Computed values

Calculations on an isolated Zr atom adsorbed at the B-type ledge of Ir(111) (triangular microfacet geometry) with PBEsol (remark: the same calculation in r2SCAN+rVV10 missed its lab check on metal adatoms) yield an adsorption energy at the step's foot, from the free atom (negative if bound) of -9.373 eV.